Crystal  Theory  Computed optical band gap Eg from the Tauc plot [eV]  Refractive index n at λ = 1550 nm
a-As14Sb16Se70 (at.%)  r2SCAN with HSE06's shift  1.591  2.843